First-principles data

| crystal | symmetry | case | functional | remark | effective mass of electrons [mₑ] |
|---|---|---|---|---|---|
| MnPt3O8 | R-3m | - | GAM | not the ground state | 2.93 |
| Mg4Te3S | Amm2 | - | WC+SOC | - | 0.23 |
| NaNbRhIn | F-43m | - | r2SCAN meta-GGA | doubtful | 0.20 |
| Sr3V2O8 | C2 | - | r2SCAN-L | doubtful | 2.31 |
| SrGeF6 | Fm-3m | - | r2SCAN+rVV10 | - | 0.63 |
| GaAlSeS | P3m1 | two-dimensional structure, 1-layer-thick film | HSE06+D3 | - | 0.52 |
| ZnWN2 | P6_3/mmc | - | r2SCAN meta-GGA | - | 0.46 |
| HfPt3S8 | C2/m | sheet, 2 layers | r2SCAN+D3(BJ) | - | 0.31 |
| Al2BP2As | I-4m2 | - | GGA-PBEsol | - | 0.31 |
| HfZr3Cl8 | Cm | - | optB88-vdW | doubtful | 0.69 |
| Ga2BiSbO8 | Cmmm | - | r2SCAN meta-GGA | - | 0.17 |
| BeHg3S4 | P-43m | - | r2SCAN meta-GGA | - | 0.11 |
| GaScAlN2P | Cm | - | GGA-PBEsol | - | 0.35 |
| InGaSTe | R3m | - | optB88-vdW | - | 0.12 |
| Zn4Se3Te | I-42m | - | PBEsol+D3(BJ)+U | - | 0.11 |
| Zn3CdO8 | R-3 | - | r2SCAN meta-GGA | - | 1.36 |